{"formula": "the reaction CH2NH2* → CH2NH* + H* on Al-terminated Al3Ta(110)", "xc": "RPBE//rev-vdW-DF2", "remark": "not checked against measurements", "ΔE_rxn (species adsorbed separately) [eV]": 0.86}